First-principles data

* HfO2 (Pca21), La on Hf's site next to Ta on Hf's site, charge -1, spin 1/2, about C1 symmetry, nucleus: Ta with 7 O at 1.94 to 2.26 Å, part of the defect and with the most spin: DFT-HSE06 (remark: transition-metal guests' couplings missed their lab check; the electron may be partly the host's own; the orbital term is left out, and may be large; the isotropic part lacks core polarization; in a test radical the isotropic part was over 25% off the all-electron value) tantalum-181 axial hyperfine constant (A∥ − a)/2 75.0 MHz